First-principles data

| Compound | Symmetry | Case | Functional | E_vac − E_CBM [eV] |
|---|---|---|---|---|
| ordered Cd0.4Zn0.6S0.8Se0.2 | No. 160 | (11-20)-oriented surface, 8.0 Å film | GGA-PBE | 4.08 |
| red ZnP2 | - | (001)-oriented surface, 18.4 Å film | HSE06@PBE | 3.34 |
| cerussite (PbCO3) | No. 62 | (001)-oriented surface, 17.1 Å film | GGA-PBE | 2.64 |
| HfVO4 | No. 14 | (001)-oriented surface, 15.3 Å film | r²SCAN | 4.30 |
| MgSiAs2 | No. 33 | (010)-oriented surface, 12.6 Å film | GGA-PBE | 3.96 |
| Rb2SiF6 | No. 225 | (110)-oriented surface, 6.1 Å film | GGA-PBE | 1.49 |
| NaInTe2 | No. 140 | (101)-oriented surface, 5.4 Å film | GGA-PBEsol | 3.08 |
| Mg3P2 | Pn-3m | (111) surface, 10.4 Å film | GGA-PBE | 3.03 |